Computed values

4H-silicon carbide, F–Ge complex (F_C–Ge_Si), 4H polytype, charge 0, spin 1/2, on the hexagonal site of Si and the quasi-cubic site of C, about C1 symmetry, nucleus: C with 4 Si at 1.87 to 1.90 Å, 4.41 Å from the atom with the most spin
functional: HSE06
isotropic ¹³C hyperfine coupling a: 30.3 MHz
axial ¹³C hyperfine coupling b (A∥ = a + 2b): 1.56 MHz
net spin on the atom (in its Voronoi cell): 0.018 electrons
net s spin on the atom (in its PAW sphere): 0.004 electrons
net p spin on the atom (in its PAW sphere): 0.008 electrons

C (Fd-3m), Hg on C's site, charge +1, spin 3/2, about Td symmetry, nucleus: C with 4 C at 1.52 to 1.55 Å, 2.27 Å from the atom with the most spin, mean of 12 alike
functional: r²SCAN on HSE06 geometries
remark: in a test radical the isotropic part was over 25% off the all-electron value
isotropic ¹³C hyperfine coupling a: 11.6 MHz
axial ¹³C hyperfine coupling b (A∥ = a + 2b): 1.77 MHz